## cubic CrIrMnSi (space group F-43m)
HSE06 results
remark: doubtful
density of electronic states g(E) within roughly 0.2 eV on either side of the Fermi level: 0.360 states/eV per atom
DOS spin polarization near E_F: 71.05 %
largest local spin magnetic moment μ_spin: 3.899 Bohr magnetons

## rhombohedral O6PbRu2Zr (space group R3), neutral Zr vacancy defect, 40-atom supercell, referenced to the pure elements
LDA results
remark: doubtful: it includes the strain energy of another functional's geometry
formation energy E_f: 7.01 eV

## AuCrTe2 (space group R-3m), (11-20) surface, 7.9 Å film
r²SCAN+rVV10 results
density of electronic states g(E) within roughly 0.2 eV on either side of the Fermi level: 0.118 states/eV per atom
DOS spin polarization near E_F: 57.26 %
largest local spin magnetic moment μ_spin: 3.522 Bohr magnetons

## Hf2Co2Zn, (010) film, about 10 Å thick (on the ordered crystal's own axes), with Fe for the outermost Co
PBEsol results
density of electronic states g(E) within roughly 0.2 eV on either side of the Fermi level: 0.850 states/eV per atom
DOS spin polarization near E_F: -20.23 %
largest local spin magnetic moment μ_spin: 2.086 Bohr magnetons